| compound | symmetry | system | method | remark | result |
|---|---|---|---|---|---|
| diamond cubic Si | Fd-3m | interstitial Ru, charge 0, spin 1, about Td symmetry, nucleus: Si with 4 Si at 2.35 to 2.36 Å, 4.52 Å from the atom with the most spin, mean of 12 alike | r2SCAN on HSE06 geometries | - | local spin population from Voronoi analysis 0.015 electrons |
| P42/nmc-phase Hf0.5Zr0.5O2 whose cation sites are 3.12% Mg and whose O sites are 1.56% vacant, the vacancies compensating the dopant | - | polar-phase (111) in-plane lattice, ε∥ = +3%, this phase in its lowest-energy epitaxial orientation, single quasirandom Zr16Hf15MgO63 supercell | r2SCAN+rVV10 | the tetragonal cell is distorted, and is tetragonal only on average | effective coordination number of magnesium 4.6; mean bond length around Mg 2.051 angstrom; effective coordination number of hafnium 6.4; mean bond length around Hf 2.129 angstrom; effective coordination number of zirconium 6.4; mean bond length around Zr 2.144 angstrom |
| amorphous InGaZnO4 | - | O atom (bonded to 3 In and 1 Ga; 2.92 Å from the defect) at an O vacancy (charge +2; the missing O was bonded to 2 Ga and 1 Zn; nearest metals Ga at 2.3 Å, Zn at 2.6 Å, Ga at 3.0 Å, Ga at 3.4 Å and Zn at 3.4 Å) | HSE06 on r2SCAN geometries | such values missed their lab check; a learned potential made the glass | NQCC C_Q for ¹⁷O 3.61 MHz |
| alpha-quartz silica | P3_221, trigonal | (C_O–H_i) defect complex, charge 0, spin 1/2, about C1 symmetry, nucleus: Si with 3 O at 1.61 to 1.62 Å and 1 C at 1.80 Å, 1.8 Å from the atom with the most spin, mean of 2 alike | DD-PBE0 on HSE06 geometries | - | local spin population from Voronoi analysis 0.019 electrons |
| bare W(110) surface | - | reaction HexSH → C6H13S* + H* (by S-H scission; HexSH = hexanethiol), 1.13 nm² surface unit cell | rev-vdW-DF2//r2SCAN+rVV10 | not checked against measurements | final-state energy with products adsorbed, relative to reactants at infinite separation -3.59 eV |
| a-Si3N4 with 4.3 NH2/nm² and 4.3 NH/nm² | - | reaction N-H* + HfCp(NMe2)3 → N-Hf(C5H5)(NMe2)2* + HNMe2 (HfCp(NMe2)3 = (cyclopentadienyl)tris(dimethylamido)hafnium) at a full inhibitor layer of butylamine (bound by BuNH2 → C4H11N*; 1.7 per nm²), 1.16 nm² surface unit cell | HSE06-D3(BJ)//r2SCAN+rVV10 | not checked against measurements; a spectator ligand has slipped on or left its metal; its edge-sharing tetrahedra may be unusually reactive; one patch of a glass that a learned potential made; the slab has a lower form | final-state energy with products adsorbed, relative to reactants at infinite separation -0.59 eV |
| N-decorated O vacancy near the interface of amorphous SiO2 on amorphous InGaZnO4 | - | in the amorphous SiO2, 1.6 Å away from interface 1 | HSE | one site in one model; a nearby site is lower; a lower state of another sort isn't counted; not checked against measurements | binding energy Eb referenced to an isolated N atom, positive for a bound state, with the defect charge unchanged at +1 5.16 eV |
| amorphous Ga-Zn oxide (Ga:Zn = 1:1) | - | O atom (bonded to 1 Ga and 2 Zn; 3.59 Å from the defect) at an O vacancy (charge +2; the missing O was bonded to 2 Ga and 2 Zn; nearest metals Ga at 1.8 Å, Ga at 2.4 Å, Zn at 2.5 Å, Zn at 2.8 Å and Zn at 2.8 Å) | r²SCAN | not checked against measurements; a learned potential made the glass; includes a lasting rearrangement of the glass; without the cell's charged background, about 0.2 eV higher per unit of positive charge; with the core hole its sign may differ | initial-state O 1s core-level binding energy shift relative to the O average in the defect-free film -0.54 eV; initial-state contribution to the O 1s binding energy shift, referenced to the same atom with no defect present -0.38 eV |